Within r2SCAN, Al3 Fe1 Sn2 Y3 (space group P-62m) is found to have an electronic DOS in a window of about ±0.4 eV centered on the Fermi energy of 0.440 states/eV per atom.
H-phase Ti2AlC was studied in AM05, where its electronic DOS in a window of about ±0.4 eV centered on the Fermi energy equals 0.401 states/eV per atom.
The Hg_Al defect in Al1 Rh3 (space group I4/mmm) (1 in 8) was studied in LDA, where its electronic DOS in a window of about ±0.4 eV centered on the Fermi energy equals 0.901 states/eV per atom.
Within r2SCAN, Pb substituting for V in B2 VRu (space group Pm-3m) (1 in 16) is found to have an electronic DOS in a window of about ±0.4 eV centered on the Fermi energy of 1.375 states/eV per atom.
A neutral Cu interstitial in RuCu3Al6 (space group P3m1) (40-atom cell) was studied in r2SCAN, where its electronic DOS in a window of about ±0.4 eV centered on the Fermi energy equals 0.191 states/eV per atom.
Within HSE06, SnPt11Al4 (space group Pm) (far pair) is found to have an electronic DOS in a window of about ±0.4 eV centered on the Fermi energy of 0.169 states/eV per atom.
Within PBEsol, Al5 Hf1 Ir1 (space group P4/mmm) is found to have an electronic DOS in a window of about ±0.4 eV centered on the Fermi energy of 0.344 states/eV per atom.
Within SOGGA, the neutral Sn_i defect in Ba2 O6 Ru1 Sn1 (space group Fm-3m) (30-atom cell) is found to have an electronic DOS in a window of about ±0.4 eV centered on the Fermi energy of 0.316 states/eV per atom, a spin polarisation near the Fermi level of -59.32 %, a M_tot per cell of 3.997 Bohr magnetons and a maximum local spin moment of 1.081 Bohr magnetons.
Ti3Ni2Al (space group P4/mmm) was studied in HSE06, where its electronic DOS in a window of about ±0.4 eV centered on the Fermi energy equals 0.703 states/eV per atom.
The neutral v_Rh defect in Pd1 Rh1 Se3 (space group R-3) (30-atom cell) was studied in PBEsol, where its electronic DOS in a window of about ±0.4 eV centered on the Fermi energy equals 0.528 states/eV per atom.
Ca1 In4 Ti2 (space group I4/mmm) was studied in PBEsol, where its electronic DOS in a window of about ±0.4 eV centered on the Fermi energy equals 0.837 states/eV per atom, its G_Hill equals 43.67 GPa, its Hill Young's modulus EH equals 110.1 GPa, its C11 equals 118.4 GPa, its C12 equals 63.86 GPa and its C13 equals 51.71 GPa.
Within HSE06, the K_Sr defect (site 2 of 2) in Cu1 Si1 Sr2 (space group R3m) (1 in 26) is found to have an electronic DOS in a window of about ±0.4 eV centered on the Fermi energy of 0.517 states/eV per atom.
Within r2SCAN, Ag2 Al1 Ba1 Se4 (space group I222) is found to have an electronic DOS in a window of about ±0.4 eV centered on the Fermi energy of 0.312 states/eV per atom.
The neutral v_Mg defect in Mg2 Pt3 Si1 (space group R-3m) (24-atom cell) was studied in r2SCAN, where its electronic DOS in a window of about ±0.4 eV centered on the Fermi energy equals 0.264 states/eV per atom.
Rh substituting for Co in TaCo3 (space group P63/mmc) (1 in 18) was studied in HSE06, where its electronic DOS in a window of about ±0.4 eV centered on the Fermi energy equals 0.524 states/eV per atom.
The Br_Te defect (site 4 of 4) in As1 Sn4 Te7 (space group P-3m1) (1 in 21) was studied in PBEsol, where its electronic DOS in a window of about ±0.4 eV centered on the Fermi energy equals 0.418 states/eV per atom.
Within r²SCAN+D3(BJ)+SOC, MoSi2-type Ti2Pd (space group I4/mmm) is found to have an electronic DOS in a window of about ±0.4 eV centered on the Fermi energy of 0.693 states/eV per atom.
Within BEEF-vdW, Pd substituting for Pt in Pt2NiAl3 (space group P-4m2) (1 in 8) is found to have an electronic DOS in a window of about ±0.4 eV centered on the Fermi energy of 0.502 states/eV per atom.
Within HSEsol, the Sb_Cu defect in Cu2 O3 Sr1 (space group Cmmm) (1 in 12) is found to have an electronic DOS in a window of about ±0.4 eV centered on the Fermi energy of 0.222 states/eV per atom.
Within PBEsol, the In_Al defect in Al1 Ge1 Ni4 (space group Pmc2_1) (1 in 4) is found to have an electronic DOS in a window of about ±0.4 eV centered on the Fermi energy of 0.548 states/eV per atom.
Hf substituting for Zr in ZrMn4In (space group F-43m) (1 in 4) was studied in r²SCAN+rVV10, where its electronic DOS in a window of about ±0.4 eV centered on the Fermi energy equals 0.586 states/eV per atom, its spin polarisation near the Fermi level equals -3.35 %, its M_tot per cell equals 52.32 Bohr magnetons and its maximum local spin moment equals 3.676 Bohr magnetons.
The Lu_Ba defect in Ba1 Ca2 Cu1 Sr1 (space group P2/m) (1 in 6) was studied in PBEsol, where its electronic DOS in a window of about ±0.4 eV centered on the Fermi energy equals 1.051 states/eV per atom.
Ag2 Ru1 Zn5 (space group Fmmm) was studied in HSE06 (remark: doubtful), where its electronic DOS in a window of about ±0.4 eV centered on the Fermi energy equals 0.273 states/eV per atom.
The Hf_W defect in Ge1 Si3 V1 W1 (space group Amm2) (1 in 6) was studied in r²SCAN+rVV10, where its electronic DOS in a window of about ±0.4 eV centered on the Fermi energy equals 0.300 states/eV per atom.
Within r2SCAN, the neutral C_i defect in Ni1 P1 Y1 (space group P6_3/mmc) (36-atom cell) is found to have an electronic DOS in a window of about ±0.4 eV centered on the Fermi energy of 0.434 states/eV per atom.
Within HSE06, a neutral Ni vacancy in Ca2RhNiGe2 (space group P-4m2) (24-atom cell) is found to have an electronic DOS in a window of about ±0.4 eV centered on the Fermi energy of 0.534 states/eV per atom.
Within r2SCAN, Ta2 Ti1 W5 (space group I4/mmm) is found to have an electronic DOS in a window of about ±0.4 eV centered on the Fermi energy of 0.828 states/eV per atom.
Within r²SCAN+rVV10, the Pt_Ir defect (next to 8 Ir and 4 Ni) in Ir3 Ni4 (space group I4/mmm) (1 in 15) is found to have an electronic DOS in a window of about ±0.4 eV centered on the Fermi energy of 1.409 states/eV per atom.
Within HSE06, Ag1 Bi1 Cu4 (space group F-43m) (remark: doubtful) is found to have an electronic DOS in a window of about ±0.4 eV centered on the Fermi energy of 0.155 states/eV per atom.
Within rev-vdW-DF2, Ga substituting for Zn in HfZrZn4 (space group F-43m) (1 in 16) is found to have an electronic DOS in a window of about ±0.4 eV centered on the Fermi energy of 0.921 states/eV per atom.
Within LDA, L12 MnPt3 (space group Pm-3m) is found to have an electronic DOS in a window of about ±0.4 eV centered on the Fermi energy of 0.933 states/eV per atom, a spin polarisation near the Fermi level of 36.52 % and a maximum local spin moment of 3.658 Bohr magnetons. Experimentally, it has an ordered moment of 3.6 μB (Cu3Au type, for Mn, 77 K, atomically ordered).
Within PBEsol, Al2 Co1 Ru1 (space group P4mm) is found to have an electronic DOS in a window of about ±0.4 eV centered on the Fermi energy of 0.603 states/eV per atom.